Task: estimate the rev-vdW-DF2 result for the reaction Al(CH₃)ClI* → AlClI* + CH₃* on Al-terminated D0₂₃-ZrAl₃(110).
Answer: Al-C distance in the transition state (breaking bond) 2.58 Å, magnitude of the transition state's imaginary frequency (rigid slab) 104 cm-1, net Bader charge on the adsorbate in the transition state -1.34 e and zero-point correction to the forward barrier -0.01 eV

Task: estimate the rev-vdW-DF2 result for surface AlH(CH₃)₂ splitting into AlH(CH₃) and CH₃, all adsorbed, on Al/Sc-terminated Al₃Sc(111) precovered with 4.3 N(CH₃)₂ per nm² (1.16 nm² cell) (remark: the barrier may be far too high, as the path may not begin at the reactant's lowest pose; the surface itself rearranges).
Answer: Al-C distance in the transition state (breaking bond) 2.32 Å, magnitude of the transition state's imaginary frequency (rigid slab) 156 cm-1, net Bader charge on the adsorbate in the transition state -0.80 e and zero-point correction to the forward barrier -0.03 eV

Task: estimate the rev-vdW-DF2 result for the reaction Al(C2H5)3* → Al(C2H5)2* + C2H5* on Al-terminated γ-TiAl(110) precovered with 17.5 F per nm² (1.37 nm² cell) (remark: the layer has a lower arrangement that the search missed; the barrier may be too high, as the path starts above the reactants' lowest state; the surface itself rearranges; the search may have missed a lower arrangement of the layer; may include a further rebuilding of the surface).
Answer: Al-C distance in the transition state (breaking bond) 3.50 Å, magnitude of the transition state's imaginary frequency (rigid slab) 45 cm-1, net Bader charge on the adsorbate in the transition state 0.27 e and zero-point correction to the forward barrier 0.06 eV

Task: estimate the rev-vdW-DF2 result for the fragmentation of adsorbed AlH(CH₃) into AlH and CH₃ adspecies on Al-terminated Ni₂Al₃(101̄1).
Answer: Al-C distance in the transition state (breaking bond) 2.46 Å, magnitude of the transition state's imaginary frequency (rigid slab) 26 cm-1, net Bader charge on the adsorbate in the transition state -0.61 e and zero-point correction to the forward barrier -0.03 eV

Q: What does rev-vdW-DF2 give for the reaction Al(CH3)2Cl* → Al(CH3)Cl* + CH3* on Al/Co-terminated CoAl(110) precovered with 14.3 Al per nm² (0.91 nm² cell)?
A: The Al-C distance in the transition state (breaking bond) is 2.84 Å, the magnitude of the transition state's imaginary frequency (rigid slab) is 71 cm-1, the net Bader charge on the adsorbate in the transition state is -1.25 e and the zero-point correction to the forward barrier is -0.02 eV.

Q: What does rev-vdW-DF2 give for the reaction Al(CH3CH(CH2)CH3)3* → Al(CH3CH(CH2)CH3)2* + CH3CH(CH2)CH3* on Al-terminated RuAl(100) precovered with 1.9 Me-amd per nm² (1.61 nm² cell, Me-amd: N,N'-dimethylacetamidinate) (remark: the barrier may be far too high, as the path may not begin at the reactant's lowest pose; the saddle has no imaginary mode on a rigid slab)?
A: The Al-C distance in the transition state (breaking bond) is 2.12 Å, the net Bader charge on the adsorbate in the transition state is -0.59 e and the zero-point correction to the forward barrier is -0.04 eV.

Q: What does rev-vdW-DF2 give for the reaction Al(CH3)2Cl* → Al(CH3)Cl* + CH3* on Al/Cu-terminated η2-CuAl(001) (axes b < c < a)?
A: The Al-C distance in the transition state (breaking bond) is 2.60 Å, the magnitude of the transition state's imaginary frequency (rigid slab) is 109 cm-1, the net Bader charge on the adsorbate in the transition state is -0.64 e and the zero-point correction to the forward barrier is -0.02 eV.

Task: estimate the rev-vdW-DF2 result for the reaction Al(CH3)2Cl* → Al(CH3)Cl* + CH3* on Al/Rh-terminated RhAl(110) precovered with 7.9 CH3 per nm² (1.01 nm² cell).
Answer: Al-C distance in the transition state (breaking bond) 2.92 Å, magnitude of the transition state's imaginary frequency (rigid slab) 19 cm-1, net Bader charge on the adsorbate in the transition state 0.06 e and zero-point correction to the forward barrier 0.05 eV